Relaxed structures from a DFT study of the etch step CCl4(g) → CCl3 (near the surface, with no covalent bond to it) + Cl (on 1 W), where the CCl3 is held as a cation (CCl4 breaking its C-Cl bond) on bare monoclinic WO3(001)

They can include metastable forms and reference structures, such as a clean host or a free molecule. Learned potentials proposed many of the starting structures, and made any amorphous part.

A slab (CCl4O96W32), relaxed in r2SCAN+rVV10 with the first 64 atoms held:
133
Lattice="10.4162 0 0 -0.0416 10.4161 0 0 0 32.5" pbc="T T F"
O 4.424 1.112 6
O 9.318 1.441 6.007
O 9.612 6.32 6
O 4.089 6.649 6.007
W 4.149 1.048 7.661
W 9.277 1.123 7.662
O 8.126 4.812 7.746
O 2.88 4.854 7.699
W 4.048 6.331 7.662
W 9.336 6.256 7.661
O 2.897 10.02 7.746
O 8.067 10.062 7.699
O 2.665 2.281 7.782
O 5.561 5.127 7.781
O 7.852 7.489 7.782
O 0.332 10.335 7.781
O 7.856 2.3 8.171
O 0.109 2.528 8.24
O 5.28 2.561 8.194
O 0.368 5.108 8.168
O 2.628 7.508 8.171
O 5.297 7.737 8.24
O 0.051 7.769 8.194
O 5.555 10.316 8.168
W 1.564 3.659 8.407
W 6.673 3.763 8.408
W 6.751 8.867 8.407
W 1.444 8.971 8.408
O 9.296 0.739 9.964
O 3.805 1.02 9.976
O 4.067 5.947 9.964
O 8.992 6.228 9.976
O 1.916 3.687 10.095
O 6.723 4.072 10.104
O 7.103 8.895 10.095
O 1.494 9.28 10.104
W 4.215 0.994 11.665
W 9.344 1.102 11.664
O 0.459 2.131 11.727
O 5.624 2.179 11.666
O 8.207 2.538 11.728
O 0.05 4.708 11.725
W 9.402 6.202 11.665
W 4.115 6.31 11.664
O 5.646 7.339 11.727
O 0.395 7.387 11.666
O 2.979 7.746 11.728
O 5.237 9.916 11.725
O 3.039 2.491 12.233
O 5.211 4.751 12.222
O 2.626 5.152 12.223
O 8.226 7.699 12.233
O -0.018 9.959 12.222
O 7.813 10.36 12.223
W 1.601 3.622 12.293
W 6.707 3.693 12.293
O 7.883 5.107 12.284
W 6.788 8.83 12.293
W 1.478 8.902 12.293
O 2.654 10.315 12.284
O 4.554 1.029 13.857
O 9.432 1.367 13.868
O 9.741 6.237 13.857
O 4.203 6.575 13.868
O 6.745 3.256 13.977
O 1.196 3.593 13.986
O 1.51 8.46 13.976
O 6.388 8.798 13.988
W 9.463 0.918 15.549
W 4.147 0.995 15.548
O 3.06 4.72 15.546
W 4.234 6.125 15.549
O 8.246 9.929 15.548
O 2.718 2.137 15.593
O 8.323 4.681 15.638
O 5.741 5.083 15.621
W 9.344 6.205 15.555
O 7.912 7.342 15.612
O 3.09 9.881 15.609
O 0.511 10.292 15.62
O 7.971 2.086 16.117
O 5.296 2.491 16.112
O 0.485 5.128 16.12
O 2.742 7.294 16.119
O 0.07 7.703 16.122
O 5.667 10.332 16.122
O 0.132 2.441 16.185
W 6.823 3.513 16.182
W 1.535 3.622 16.173
O 5.32 7.647 16.184
W 1.598 8.724 16.181
W 6.722 8.83 16.175
O 9.45 0.525 17.733
O 3.81 0.954 17.719
O 4.216 5.734 17.729
O 9.046 6.171 17.787
O 1.963 3.603 17.859
O 6.863 3.868 17.883
O 7.154 8.805 17.861
O 1.653 9.098 17.88
W 9.511 0.847 19.427
W 4.184 0.959 19.404
W 4.277 6.052 19.424
W 9.379 6.18 19.482
O 0.48 2.057 19.611
O 5.645 2.077 19.605
O 0.422 7.319 19.618
O 5.663 7.256 19.62
O 5.341 9.922 19.569
O 8.32 2.307 19.679
O 0.163 4.715 19.66
O 3.095 7.53 19.665
O 3.099 2.348 20.037
O 5.369 4.688 20.065
O 2.808 5.028 20.101
O 8.041 4.959 20.11
O 8.255 7.548 20.096
W 6.778 8.793 20.145
O 0.16 9.916 20.084
O 2.846 10.193 20.139
O 8.003 10.221 20.097
W 6.896 3.48 20.173
W 1.613 3.57 20.152
W 1.684 8.699 20.178
O 6.857 3.178 21.834
O 1.334 3.477 21.816
O 1.674 8.396 21.837
O 6.405 8.784 21.791
Cl 10.075 5.882 22.453
Cl 9.147 8.498 23.327
Cl 7.348 6.215 23.366
C 9.002 6.768 23.604
Cl 9.543 6.37 25.235

A slab (CCl4O96W32), relaxed in r2SCAN+rVV10 with the first 64 atoms held:
133
Lattice="10.4162 0 0 -0.0416 10.4161 0 0 0 32.5" pbc="T T F"
O 4.424 1.112 6
O 9.318 1.441 6.007
O 9.612 6.32 6
O 4.089 6.649 6.007
W 4.149 1.048 7.661
W 9.277 1.123 7.662
O 8.126 4.812 7.746
O 2.88 4.854 7.699
W 4.048 6.331 7.662
W 9.336 6.256 7.661
O 2.897 10.02 7.746
O 8.067 10.062 7.699
O 2.665 2.281 7.782
O 5.561 5.127 7.781
O 7.852 7.489 7.782
O 0.332 10.335 7.781
O 7.856 2.3 8.171
O 0.109 2.528 8.24
O 5.28 2.561 8.194
O 0.368 5.108 8.168
O 2.628 7.508 8.171
O 5.297 7.737 8.24
O 0.051 7.769 8.194
O 5.555 10.316 8.168
W 1.564 3.659 8.407
W 6.673 3.763 8.408
W 6.751 8.867 8.407
W 1.444 8.971 8.408
O 9.296 0.739 9.964
O 3.805 1.02 9.976
O 4.067 5.947 9.964
O 8.992 6.228 9.976
O 1.916 3.687 10.095
O 6.723 4.072 10.104
O 7.103 8.895 10.095
O 1.494 9.28 10.104
W 4.215 0.994 11.665
W 9.344 1.102 11.664
O 0.459 2.131 11.727
O 5.624 2.179 11.666
O 8.207 2.538 11.728
O 0.05 4.708 11.725
W 9.402 6.202 11.665
W 4.115 6.31 11.664
O 5.646 7.339 11.727
O 0.395 7.387 11.666
O 2.979 7.746 11.728
O 5.237 9.916 11.725
O 3.039 2.491 12.233
O 5.211 4.751 12.222
O 2.626 5.152 12.223
O 8.226 7.699 12.233
O -0.018 9.959 12.222
O 7.813 10.36 12.223
W 1.601 3.622 12.293
W 6.707 3.693 12.293
O 7.883 5.107 12.284
W 6.788 8.83 12.293
W 1.478 8.902 12.293
O 2.654 10.315 12.284
O 4.554 1.029 13.857
O 9.432 1.367 13.868
O 9.741 6.237 13.857
O 4.203 6.575 13.868
O 6.746 3.255 13.977
O 1.195 3.594 13.986
O 1.512 8.46 13.976
O 6.388 8.798 13.988
W 9.464 0.918 15.55
W 4.148 0.998 15.548
O 3.061 4.72 15.547
W 4.236 6.125 15.549
O 2.718 2.138 15.593
O 8.325 4.681 15.639
O 5.742 5.083 15.62
W 9.344 6.207 15.555
O 7.912 7.342 15.612
O 3.091 9.883 15.612
O 8.247 9.93 15.55
O 0.512 10.292 15.621
O 7.972 2.085 16.118
O 5.297 2.492 16.111
O 0.486 5.129 16.122
O 2.743 7.294 16.12
O 0.071 7.703 16.121
O 5.666 10.332 16.124
O 0.132 2.442 16.184
W 6.826 3.513 16.181
W 1.535 3.624 16.175
O 5.321 7.647 16.183
W 1.601 8.724 16.182
W 6.721 8.832 16.175
O 9.453 0.527 17.735
O 3.811 0.96 17.72
O 4.219 5.732 17.728
O 9.047 6.171 17.786
O 1.961 3.603 17.862
O 6.865 3.866 17.883
O 7.152 8.804 17.861
O 1.653 9.098 17.881
W 9.514 0.842 19.431
W 4.182 0.966 19.405
W 4.28 6.046 19.424
W 9.377 6.185 19.482
O 0.483 2.056 19.619
O 5.651 2.074 19.609
O 0.426 7.317 19.616
O 5.665 7.254 19.624
O 5.338 9.922 19.571
O 8.327 2.309 19.686
O 0.16 4.715 19.665
O 3.1 7.532 19.664
O 3.101 2.355 20.036
O 5.37 4.684 20.061
O 2.806 5.032 20.097
O 8.04 4.963 20.111
O 8.256 7.554 20.092
W 6.772 8.796 20.143
O 0.161 9.913 20.081
O 2.844 10.197 20.137
O 8.001 10.224 20.093
W 6.903 3.478 20.176
W 1.608 3.573 20.154
W 1.69 8.696 20.175
O 6.86 3.185 21.838
O 1.338 3.481 21.819
O 1.678 8.394 21.834
O 6.405 8.787 21.79
Cl 10.081 5.89 22.45
Cl 9.153 8.501 23.334
Cl 7.352 6.22 23.357
C 9.005 6.77 23.603
Cl 9.541 6.363 25.233

A slab (CCl4O96W32), relaxed in r2SCAN+rVV10 with the first 64 atoms held:
133
Lattice="10.4162 0 0 -0.0416 10.4161 0 0 0 32.5" pbc="T T F"
O 4.424 1.112 6
O 9.318 1.441 6.007
O 9.612 6.32 6
O 4.089 6.649 6.007
W 4.149 1.048 7.661
W 9.277 1.123 7.662
O 8.126 4.812 7.746
O 2.88 4.854 7.699
W 4.048 6.331 7.662
W 9.336 6.256 7.661
O 2.897 10.02 7.746
O 8.067 10.062 7.699
O 2.665 2.281 7.782
O 5.561 5.127 7.781
O 7.852 7.489 7.782
O 0.332 10.335 7.781
O 7.856 2.3 8.171
O 0.109 2.528 8.24
O 5.28 2.561 8.194
O 0.368 5.108 8.168
O 2.628 7.508 8.171
O 5.297 7.737 8.24
O 0.051 7.769 8.194
O 5.555 10.316 8.168
W 1.564 3.659 8.407
W 6.673 3.763 8.408
W 6.751 8.867 8.407
W 1.444 8.971 8.408
O 9.296 0.739 9.964
O 3.805 1.02 9.976
O 4.067 5.947 9.964
O 8.992 6.228 9.976
O 1.916 3.687 10.095
O 6.723 4.072 10.104
O 7.103 8.895 10.095
O 1.494 9.28 10.104
W 4.215 0.994 11.665
W 9.344 1.102 11.664
O 0.459 2.131 11.727
O 5.624 2.179 11.666
O 8.207 2.538 11.728
O 0.05 4.708 11.725
W 9.402 6.202 11.665
W 4.115 6.31 11.664
O 5.646 7.339 11.727
O 0.395 7.387 11.666
O 2.979 7.746 11.728
O 5.237 9.916 11.725
O 3.039 2.491 12.233
O 5.211 4.751 12.222
O 2.626 5.152 12.223
O 8.226 7.699 12.233
O -0.018 9.959 12.222
O 7.813 10.36 12.223
W 1.601 3.622 12.293
W 6.707 3.693 12.293
O 7.883 5.107 12.284
W 6.788 8.83 12.293
W 1.478 8.902 12.293
O 2.654 10.315 12.284
O 4.554 1.029 13.857
O 9.432 1.367 13.868
O 9.741 6.237 13.857
O 4.203 6.575 13.868
O 6.745 3.256 13.977
O 1.195 3.593 13.986
O 1.511 8.46 13.976
O 6.387 8.798 13.988
W 9.463 0.917 15.549
W 4.146 0.996 15.548
O 3.06 4.72 15.544
W 4.235 6.125 15.549
O 8.246 9.929 15.547
O 2.716 2.136 15.591
O 8.324 4.68 15.639
O 5.741 5.082 15.62
W 9.343 6.206 15.555
O 7.911 7.342 15.61
O 3.09 9.881 15.61
O 0.511 10.291 15.62
O 7.971 2.085 16.117
O 5.296 2.491 16.111
O 0.485 5.129 16.121
O 2.742 7.293 16.119
O 0.07 7.703 16.121
O 5.666 10.332 16.124
O 0.132 2.441 16.185
W 6.824 3.512 16.18
W 1.534 3.623 16.172
O 5.32 7.647 16.184
W 1.599 8.723 16.181
W 6.721 8.831 16.175
O 9.45 0.523 17.732
O 3.808 0.958 17.717
O 4.216 5.731 17.727
O 9.044 6.173 17.786
O 1.963 3.603 17.858
O 6.863 3.866 17.882
O 7.155 8.804 17.86
O 1.653 9.097 17.879
W 9.513 0.845 19.427
W 4.183 0.96 19.402
W 4.279 6.049 19.423
W 9.377 6.18 19.482
O 0.479 2.059 19.607
O 5.644 2.078 19.607
O 0.419 7.322 19.62
O 5.662 7.256 19.616
O 5.339 9.922 19.56
O 8.321 2.307 19.682
O 0.161 4.717 19.656
O 3.094 7.53 19.665
O 3.097 2.349 20.037
W 1.612 3.57 20.15
O 5.368 4.688 20.064
O 2.806 5.03 20.1
O 8.039 4.961 20.11
O 8.252 7.549 20.097
W 6.776 8.794 20.141
O 0.16 9.917 20.084
O 2.845 10.194 20.138
O 8.001 10.223 20.095
W 6.899 3.477 20.174
W 1.687 8.697 20.177
O 6.858 3.179 21.835
O 1.331 3.477 21.813
O 1.676 8.396 21.837
O 6.397 8.788 21.785
Cl 10.076 5.885 22.456
Cl 9.149 8.509 23.309
Cl 7.349 6.228 23.363
C 9.002 6.781 23.599
Cl 9.541 6.397 25.234

A slab (CCl4O96W32), relaxed in r2SCAN+rVV10 with the first 64 atoms held:
133
Lattice="10.4162 0 0 -0.0416 10.4161 0 0 0 32.5" pbc="T T F"
O 4.424 1.112 6
O 9.318 1.441 6.007
O 9.612 6.32 6
O 4.089 6.649 6.007
W 4.149 1.048 7.661
W 9.277 1.123 7.662
O 8.126 4.812 7.746
O 2.88 4.854 7.699
W 4.048 6.331 7.662
W 9.336 6.256 7.661
O 2.897 10.02 7.746
O 8.067 10.062 7.699
O 2.665 2.281 7.782
O 5.561 5.127 7.781
O 7.852 7.489 7.782
O 0.332 10.335 7.781
O 7.856 2.3 8.171
O 0.109 2.528 8.24
O 5.28 2.561 8.194
O 0.368 5.108 8.168
O 2.628 7.508 8.171
O 5.297 7.737 8.24
O 0.051 7.769 8.194
O 5.555 10.316 8.168
W 1.564 3.659 8.407
W 6.673 3.763 8.408
W 6.751 8.867 8.407
W 1.444 8.971 8.408
O 9.296 0.739 9.964
O 3.805 1.02 9.976
O 4.067 5.947 9.964
O 8.992 6.228 9.976
O 1.916 3.687 10.095
O 6.723 4.072 10.104
O 7.103 8.895 10.095
O 1.494 9.28 10.104
W 4.215 0.994 11.665
W 9.344 1.102 11.664
O 0.459 2.131 11.727
O 5.624 2.179 11.666
O 8.207 2.538 11.728
O 0.05 4.708 11.725
W 9.402 6.202 11.665
W 4.115 6.31 11.664
O 5.646 7.339 11.727
O 0.395 7.387 11.666
O 2.979 7.746 11.728
O 5.237 9.916 11.725
O 3.039 2.491 12.233
O 5.211 4.751 12.222
O 2.626 5.152 12.223
O 8.226 7.699 12.233
O -0.018 9.959 12.222
O 7.813 10.36 12.223
W 1.601 3.622 12.293
W 6.707 3.693 12.293
O 7.883 5.107 12.284
W 6.788 8.83 12.293
W 1.478 8.902 12.293
O 2.654 10.315 12.284
O 4.554 1.029 13.857
O 9.432 1.367 13.868
O 9.741 6.237 13.857
O 4.203 6.575 13.868
O 6.744 3.256 13.977
O 1.195 3.592 13.986
O 1.509 8.46 13.976
O 6.388 8.797 13.987
W 9.462 0.918 15.549
W 4.148 0.994 15.548
O 3.059 4.72 15.544
W 4.233 6.125 15.549
O 8.245 9.93 15.547
O 2.718 2.137 15.593
O 8.323 4.681 15.638
O 5.74 5.082 15.622
W 9.344 6.204 15.554
O 7.912 7.342 15.612
O 3.09 9.882 15.608
O 0.51 10.292 15.621
O 7.972 2.087 16.117
O 5.297 2.491 16.114
O 0.485 5.128 16.121
O 2.742 7.295 16.118
O 0.07 7.702 16.124
O 5.667 10.332 16.122
O 0.132 2.441 16.186
W 6.823 3.513 16.183
W 1.535 3.621 16.172
O 5.321 7.646 16.185
W 1.598 8.724 16.181
W 6.722 8.83 16.175
O 9.447 0.523 17.733
O 3.808 0.954 17.719
O 4.212 5.731 17.728
O 9.044 6.171 17.787
O 1.964 3.602 17.858
O 6.865 3.869 17.884
O 7.155 8.805 17.86
O 1.654 9.098 17.88
W 9.51 0.845 19.427
W 4.184 0.962 19.403
W 4.276 6.05 19.423
W 9.38 6.182 19.482
O 0.479 2.056 19.608
O 5.644 2.078 19.603
O 0.422 7.32 19.617
O 5.662 7.255 19.615
O 5.341 9.922 19.566
O 8.318 2.304 19.679
O 0.163 4.716 19.656
O 3.094 7.528 19.665
O 3.096 2.346 20.037
O 5.37 4.689 20.064
O 2.809 5.026 20.103
O 8.045 4.957 20.115
O 8.252 7.546 20.097
W 6.774 8.793 20.143
O 0.161 9.916 20.085
O 2.849 10.192 20.141
O 8.003 10.218 20.101
W 6.898 3.482 20.174
W 1.61 3.57 20.151
W 1.686 8.701 20.178
O 6.856 3.177 21.834
O 1.327 3.475 21.814
O 1.675 8.397 21.837
O 6.395 8.782 21.788
Cl 10.094 5.892 22.462
Cl 7.358 6.199 23.343
Cl 9.128 8.506 23.294
C 9.001 6.778 23.591
Cl 9.528 6.411 25.235

A slab (CCl4O96W32), relaxed in r2SCAN+rVV10 with the first 64 atoms held:
133
Lattice="10.4162 0 0 -0.0416 10.4161 0 0 0 32.5" pbc="T T F"
O 4.424 1.112 6
O 9.318 1.441 6.007
O 9.612 6.32 6
O 4.089 6.649 6.007
W 4.149 1.048 7.661
W 9.277 1.123 7.662
O 8.126 4.812 7.746
O 2.88 4.854 7.699
W 4.048 6.331 7.662
W 9.336 6.256 7.661
O 2.897 10.02 7.746
O 8.067 10.062 7.699
O 2.665 2.281 7.782
O 5.561 5.127 7.781
O 7.852 7.489 7.782
O 0.332 10.335 7.781
O 7.856 2.3 8.171
O 0.109 2.528 8.24
O 5.28 2.561 8.194
O 0.368 5.108 8.168
O 2.628 7.508 8.171
O 5.297 7.737 8.24
O 0.051 7.769 8.194
O 5.555 10.316 8.168
W 1.564 3.659 8.407
W 6.673 3.763 8.408
W 6.751 8.867 8.407
W 1.444 8.971 8.408
O 9.296 0.739 9.964
O 3.805 1.02 9.976
O 4.067 5.947 9.964
O 8.992 6.228 9.976
O 1.916 3.687 10.095
O 6.723 4.072 10.104
O 7.103 8.895 10.095
O 1.494 9.28 10.104
W 4.215 0.994 11.665
W 9.344 1.102 11.664
O 0.459 2.131 11.727
O 5.624 2.179 11.666
O 8.207 2.538 11.728
O 0.05 4.708 11.725
W 9.402 6.202 11.665
W 4.115 6.31 11.664
O 5.646 7.339 11.727
O 0.395 7.387 11.666
O 2.979 7.746 11.728
O 5.237 9.916 11.725
O 3.039 2.491 12.233
O 5.211 4.751 12.222
O 2.626 5.152 12.223
O 8.226 7.699 12.233
O -0.018 9.959 12.222
O 7.813 10.36 12.223
W 1.601 3.622 12.293
W 6.707 3.693 12.293
O 7.883 5.107 12.284
W 6.788 8.83 12.293
W 1.478 8.902 12.293
O 2.654 10.315 12.284
O 4.554 1.029 13.857
O 9.432 1.367 13.868
O 9.741 6.237 13.857
O 4.203 6.575 13.868
O 6.742 3.252 13.977
O 1.202 3.592 13.987
O 1.509 8.457 13.975
O 6.394 8.795 13.989
W 9.469 0.919 15.55
W 4.149 0.987 15.549
W 4.24 6.126 15.549
O 2.722 2.135 15.603
O 3.067 4.719 15.555
O 8.327 4.673 15.62
O 5.746 5.083 15.614
W 9.346 6.195 15.555
O 7.915 7.338 15.632
O 3.091 9.877 15.601
O 8.253 9.927 15.558
O 0.515 10.29 15.615
O 7.972 2.083 16.117
O 5.297 2.49 16.126
O 0.491 5.127 16.116
O 2.743 7.292 16.117
O 0.069 7.699 16.125
O 5.671 10.334 16.112
O 0.135 2.442 16.18
W 6.824 3.509 16.176
W 1.542 3.621 16.178
O 5.321 7.651 16.178
W 1.596 8.718 16.178
W 6.726 8.831 16.18
O 9.471 0.535 17.731
O 3.81 0.918 17.718
O 4.235 5.749 17.727
O 9.058 6.125 17.788
O 1.957 3.6 17.867
O 6.886 3.89 17.873
O 7.128 8.82 17.872
O 1.65 9.093 17.876
W 9.521 0.846 19.428
W 4.19 0.972 19.401
W 4.283 6.055 19.425
O 5.66 2.083 19.509
W 9.38 6.17 19.485
O 0.424 7.296 19.627
O 3.09 7.531 19.647
O 0.498 2.044 19.655
O 8.337 2.315 19.654
O 0.165 4.699 19.692
O 5.653 7.269 19.668
O 5.337 9.932 19.663
O 3.121 2.352 20.04
O 5.381 4.687 20.042
O 8.252 7.552 20.041
W 6.901 3.473 20.142
O 2.819 5.03 20.099
O 0.153 9.895 20.067
O 2.833 10.198 20.127
O 8.008 10.232 20.095
W 1.614 3.577 20.176
O 8.058 4.951 20.165
W 1.693 8.706 20.166
W 6.788 8.8 20.175
O 6.791 3.095 21.783
O 1.38 3.489 21.844
O 1.682 8.402 21.827
O 6.51 8.755 21.839
Cl 10.045 6.381 22.522
Cl 7.261 6.006 23.275
Cl 9.172 3.865 23.69
C 8.918 5.601 23.703
Cl 9.304 6.257 25.297
